Computed values

compound & case & functional & remark & initial-state Zn 1s binding-energy shift (relative to its element's mean in the defect-free film) [eV] & initial-state Zn 1s binding-energy shift (relative to the same atom without the defect) [eV] \\
\hline
amorphous gallium zinc oxide with an atomic Ga:Zn ratio of 1:5 & Zn atom (neighbours O at 1.86, 1.93, 1.97 and 2.11 Å; nearest metal Zn at 2.58 Å; 2.84 Å from the defect) at interstitial H (charge +1; as a hydroxyl; nearest metals Zn at 2.4 Å, Ga at 2.5 Å, Zn at 2.6 Å, Zn at 2.6 Å and Zn at 2.8 Å) & r2SCAN meta-GGA & not checked against measurements; a learned potential made the glass; includes a lasting rearrangement of the glass; without the cell's charged background, about 0.2 eV higher per unit of positive charge; with the core hole its sign may differ & 0.00 & 0.30 \\
amorphous Ga-Zn oxide (Ga:Zn = 1:2) & Zn atom (bonded to 4 O; 3.34 Å from the defect) at an O vacancy (charge +2; the missing O was bonded to 4 Zn; nearest metals Zn at 2.2 Å, Zn at 2.6 Å, Zn at 2.8 Å, Ga at 3.1 Å and Zn at 3.3 Å) & r2SCAN meta-GGA & not checked against measurements; a learned potential made the glass; includes a lasting rearrangement of the glass; without the cell's charged background, about 0.2 eV higher per unit of positive charge; with the core hole its sign may differ & -0.06 & 0.00 \\
amorphous oxide with a metal composition of In:Ga:Zn = 3:2:1 & Zn atom (bonded to 4 O; 3.37 Å from the defect) at interstitial H (charge -1; as a hydroxyl; nearest metals Ga at 2.4 Å, Ga at 2.5 Å, In at 2.6 Å, In at 2.9 Å and Ga at 3.3 Å) & r2SCAN meta-GGA & not checked against measurements; a learned potential made the glass; metals trap two of the electrons, and in HSE06 such forms are almost never as stable as charge +1; without the cell's charged background, about 0.2 eV higher per unit of positive charge; with the core hole its sign may differ & 0.17 & 0.15 \\
amorphous oxide with a metal composition of In:Ga:Zn = 2:3:1 & Zn atom (bonded to 4 O; 2.80 Å from the defect) at an O vacancy holding two H (charge +2; as one H on metal and a hydroxyl; the missing O was bonded to 1 In, 2 Ga and 1 Zn; nearest metals Ga at 1.8 Å, Ga at 2.3 Å, In at 2.4 Å, Zn at 2.8 Å and Ga at 3.4 Å) & r2SCAN meta-GGA & not checked against measurements; a learned potential made the glass; without the cell's charged background, about 0.2 eV higher per unit of positive charge; with the core hole its sign may differ & 0.33 & 0.31 \\
underdense amorphous InGaZnO4 of density 5.24 g/cm³ & Zn atom (bonded to 3 O; to 4 O without the defect; 2.53 Å from the defect) at an O vacancy with one H 3.7 Å away (charge -1; as H on metal; the missing O was bonded to 1 In and 2 Zn; the metals nearest to the vacant site are In at 1.7 Å, Zn at 1.8 Å, Zn at 1.9 Å, Zn at 2.5 Å and Zn at 3.2 Å) & r2SCAN meta-GGA & not checked against measurements; a learned potential made the glass; metals trap two of the electrons, and in HSE06 such forms are almost never as stable as charge +1; without the cell's charged background, about 0.2 eV higher per unit of positive charge; with the core hole its sign may differ & 0.62 & 0.73 \\
amorphous oxide with a metal composition of In:Ga:Zn = 5:1:3 & Zn atom (bonded to 4 O; to 5 O without the defect; 2.36 Å from the defect) at an O vacancy holding one H (charge +1; as H on metal; the missing O was bonded to 2 In and 2 Zn; nearest metals In at 1.9 Å, Zn at 2.0 Å, Zn at 2.4 Å, In at 2.6 Å and Ga at 3.5 Å) & r2SCAN meta-GGA & not checked against measurements; a learned potential made the glass; without the cell's charged background, about 0.2 eV higher per unit of positive charge; with the core hole its sign may differ & -0.06 & 0.06 \\
amorphous indium zinc oxide with an atomic In:Zn ratio of 1:1 & Zn atom (bonded to 4 O; 3.14 Å from the defect) at interstitial H (charge -1; as H on metal; nearest metals Zn at 1.7 Å, Zn at 1.8 Å, Zn at 2.8 Å, Zn at 3.1 Å and In at 3.5 Å) & r2SCAN meta-GGA & not checked against measurements; a learned potential made the glass; usually not the lowest form at this charge; without the cell's charged background, about 0.2 eV higher per unit of positive charge; with the core hole its sign may differ & 0.12 & -0.05 \\
amorphous oxide with a metal composition of In:Ga:Zn = 1:3:6 & Zn atom (bonded to 4 O; 3.81 Å from the defect) at an O vacancy (charge +2; the missing O was bonded to 2 Ga and 1 Zn; nearest metals Ga at 2.0 Å, Zn at 2.5 Å, Zn at 3.1 Å, Ga at 3.2 Å and Zn at 3.4 Å) & r2SCAN meta-GGA & not checked against measurements; a learned potential made the glass; includes a lasting rearrangement of the glass; without the cell's charged background, about 0.2 eV higher per unit of positive charge; with the core hole its sign may differ & 0.20 & 0.42 \\
amorphous In-Zn oxide (In:Zn = 1:5) & Zn atom (bonded to 3 O; to 4 O without the defect; 1.84 Å from the defect) at an O vacancy (charge 0; the missing O was bonded to 4 Zn; nearest metals Zn at 1.6 Å, Zn at 1.7 Å, Zn at 1.8 Å, Zn at 2.5 Å and In at 3.0 Å) & r2SCAN meta-GGA & not checked against measurements; a learned potential made the glass; it may ionize in a larger cell; with the core hole its sign may differ & 0.50 & 0.61 \\
amorphous In-Ga-Zn oxide (In:Ga:Zn = 5:1:6) & Zn atom (neighbours O at 1.83, 1.90 and 1.91 Å; nearest metal Ga at 2.82 Å; 2.56 Å from the defect) at an O vacancy (charge +2; the missing O was bonded to 4 Zn; nearest metals Zn at 2.5 Å, Zn at 2.6 Å, Zn at 2.6 Å, Zn at 2.9 Å and Zn at 3.0 Å) & r2SCAN meta-GGA & not checked against measurements; a learned potential made the glass; without the cell's charged background, about 0.2 eV higher per unit of positive charge; with the core hole its sign may differ & 0.82 & 1.19 \\
amorphous gallium zinc oxide with an atomic Ga:Zn ratio of 1:1 & Zn atom (bonded to 5 O; 3.96 Å from the defect) at an O vacancy holding one H (charge -1; as H on metal; the missing O was bonded to 1 Ga and 3 Zn; nearest metals Zn at 1.7 Å, Ga at 1.7 Å, Zn at 1.8 Å, Zn at 2.1 Å and Zn at 3.7 Å) & r2SCAN meta-GGA & not checked against measurements; a learned potential made the glass; it may ionize in a larger cell; metals trap two of the electrons; without the cell's charged background, about 0.2 eV higher per unit of positive charge; with the core hole its sign may differ & -0.28 & -0.05 \\
amorphous In-Ga-Zn oxide (In:Ga:Zn = 1:2:1) & Zn atom (bonded to 4 O; 3.66 Å from the defect) at interstitial H (charge +1; as a hydroxyl; nearest metals Ga at 2.5 Å, Zn at 2.5 Å, Zn at 2.6 Å, In at 2.8 Å and Ga at 3.0 Å) & r2SCAN meta-GGA & not checked against measurements; a learned potential made the glass; without the cell's charged background, about 0.2 eV higher per unit of positive charge; with the core hole its sign may differ & -0.46 & 0.00 \\
amorphous indium zinc oxide with an atomic In:Zn ratio of 1:3 & Zn atom (bonded to 4 O; 2.67 Å from the defect) at an O vacancy with one H 3.2 Å away (charge -1; as H on metal; the missing O was bonded to 4 Zn; the metals nearest to the vacant site are Zn at 1.5 Å, Zn at 1.6 Å, Zn at 2.0 Å, Zn at 2.7 Å and Zn at 3.2 Å) & r2SCAN meta-GGA & not checked against measurements; a learned potential made the glass; it may ionize in a larger cell; metals trap two of the electrons, and in HSE06 such forms are almost never as stable as charge +1; without the cell's charged background, about 0.2 eV higher per unit of positive charge; with the core hole its sign may differ & 0.23 & 0.17 \\
amorphous oxide with a metal composition of In:Ga:Zn = 1:1:4 & Zn atom (bonded to 4 O; 3.05 Å from the defect) at an O vacancy with one H 3.8 Å away (charge -1; as H on metal; the missing O was bonded to 1 In, 1 Ga and 2 Zn; the metals nearest to the vacant site are Zn at 1.6 Å, In at 1.6 Å, Zn at 2.1 Å, Zn at 2.4 Å and Ga at 2.9 Å) & r2SCAN meta-GGA & not checked against measurements; a learned potential made the glass; it may ionize in a larger cell; metals trap two of the electrons, and in HSE06 such forms are almost never as stable as charge +1; without the cell's charged background, about 0.2 eV higher per unit of positive charge; with the core hole its sign may differ & 0.16 & -0.15 \\